DFT results

O on C's site next to Si on C's site in 4H-SiC (P63mc) (4H polytype, charge +1, spin 1/2, on the hexagonal site of C and the quasi-cubic site of C, about Cs symmetry, nucleus: Si with 4 C at 1.85 to 1.88 Å, 2.93 Å from the atom with the most spin, mean of 2 alike) was studied in r2SCAN on HSE06 geometries (remark: this charge is never the stable one), where its net unpaired spin inside the atomic Voronoi polyhedron equals 0.020 electrons.

A pair made of a silicon substitutional on gallium and the phosphorus vacancy (Si<sub>Ga</sub>–V<sub>P</sub>) in gallium phosphide (GaP) (charge +1, spin 1/2, about Cs symmetry, nucleus: Si with 3 P at 2.29 Å, part of the defect and with the most spin) was studied in DD-PBE0 on HSE06 geometries (remark: this charge is never the stable one), where its net unpaired spin inside the atomic Voronoi polyhedron equals 0.355 electrons.

A pair made of a boron substitutional on silicon and a hafnium substitutional on silicon (B<sub>Si</sub>–Hf<sub>Si</sub>) in α-quartz silica (charge 0, spin 1/2, about C1 symmetry, nucleus: Si with 4 O at 1.60 to 1.61 Å, 4.26 Å from the atom with the most spin) was studied in DD-PBE0 on HSE06 geometries, where its net unpaired spin inside the atomic Voronoi polyhedron equals 0.000 electrons.

A pair made of an yttrium substitutional on aluminum and an yttrium substitutional on aluminum (Y<sub>Al</sub>–Y<sub>Al</sub>) in aluminum nitride (AlN) (charge -1, spin 1/2, about Cs symmetry, nucleus: Al with 4 N at 1.86 to 1.94 Å, 3.08 Å from the atom with the most spin) was studied in PBEsol on HSE06 geometries, where its net unpaired spin inside the atomic Voronoi polyhedron equals 0.112 electrons.

Within r2SCAN on HSE06 geometries, a pair made of a boron substitutional on silicon and fluorine in an interstitial position (B<sub>Si</sub>–F<sub>i</sub>) in zinc blende Si<sub>0.5</sub>Ge<sub>0.5</sub> (an ordered alloy, charge -1, spin 1/2, about C3v symmetry, nucleus: Ge with 4 Si at 2.39 to 2.40 Å, 3.32 Å from the atom with the most spin, mean of 3 alike) (remark: this charge is never the stable one; probably depends on the cell's size) is found to have a net unpaired spin inside the atomic Voronoi polyhedron of 0.014 electrons.

Within DD-PBE0 on HSE06 geometries, a pair made of a lanthanum substitutional on zirconium and the oxygen vacancy (La<sub>Zr</sub>–V<sub>O</sub>) in baddeleyite (zirconia) (charge -2, spin 1/2, on the O site with 3 Zr at a mean 2.09 Å, about C1 symmetry, nucleus: Zr with 7 O at 2.06 to 2.26 Å, 3.55 Å from the atom with the most spin) is found to have a net unpaired spin inside the atomic Voronoi polyhedron of 0.009 electrons.

Ta on Hf's site next to Zr on Hf's site in HfO2 (Pca21) (charge 0, spin 1/2, about C1 symmetry, nucleus: Hf with 7 O at 2.04 to 2.24 Å, 3.5 Å from the atom with the most spin) was studied in DD-PBE0 on HSE06 geometries (remark: the electron may be partly the host's own), where its net unpaired spin inside the atomic Voronoi polyhedron equals 0.003 electrons.

Mo on Sn's site in rutile SnO2 (P42/mnm) (charge 0, spin 1, about C2h symmetry, nucleus: Mo with 6 O at 2.01 to 2.06 Å, part of the defect and with the most spin) was studied in r2SCAN on HSE06 geometries, where its net unpaired spin inside the atomic Voronoi polyhedron equals 1.588 electrons.

Within PBEsol on HSE06 geometries, a pair made of a nitrogen substitutional on oxygen and a nitrogen substitutional on oxygen (N<sub>O</sub>–N<sub>O</sub>) in zirconium silicate (ZrSiO<sub>4</sub>) (I4<sub>1</sub>/amd) (charge +1, spin 1/2, about C1 symmetry, nucleus: Si with 3 O at 1.62 Å and 1 N at 1.77 Å, 2.57 Å from the atom with the most spin) (remark: a lower, rearranged state exists) is found to have a net unpaired spin inside the atomic Voronoi polyhedron of 0.026 electrons.

La on Hf's site next to La on Zr's site in HfZrO4 (Pc) (polar orthorhombic phase, Hf and Zr in alternate (001) planes, charge -1, spin 1/2, about C1 symmetry, nucleus: Hf with 7 O at 1.99 to 2.23 Å, 2.21 Å from the atom with the most spin) was studied in PBEsol on HSE06 geometries (remark: this charge is never the stable one; the defect's images may have set the spin's place), where its net unpaired spin inside the atomic Voronoi polyhedron equals -0.010 electrons.

Within DD-PBE0 on HSE06 geometries, a molybdenum substitutional on germanium (Mo<sub>Ge</sub>) in rutile germanium dioxide (charge +1, spin 1/2, about D2h symmetry, nucleus: Ge with 6 O at 1.85 to 1.92 Å, 2.94 Å from the atom with the most spin, mean of 2 alike) is found to have a net unpaired spin inside the atomic Voronoi polyhedron of 0.016 electrons.

Within r2SCAN on HSE06 geometries, a pair made of arsenic on a lattice site and interstitial carbon (As<sub>C</sub>–C<sub>i</sub>) in diamond (carbon) (charge 0, spin 1/2, about Cs symmetry, nucleus: C with 3 C at 1.33 to 1.45 Å and 1 As at 2.01 Å, part of the defect, 1.33 Å from the atom with the most spin) (remark: its atoms moved far from the named sites) is found to have a net unpaired spin inside the atomic Voronoi polyhedron of -0.004 electrons.